crystal & case & functional & remark & areal density of contacts from the film's Ba to the electrode's Ru [per nm²] & shortest length of contacts from the film's Ba to the electrode's Ru [Å] & mean length of contacts from the film's Ba to the electrode's Ru [Å] \\
\hline
shorted capacitor of tetragonal (P4mm) BaTiO3 (001) between Ru(0001) electrodes & 11 cation planes thick, ending in TiO2, hcp Ru strained to fit the film, abrupt single-domain model, at the interface that the polarization points toward & r2SCAN+rVV10 & not checked against measurements & 3.2 & 4.21 & 4.23 \\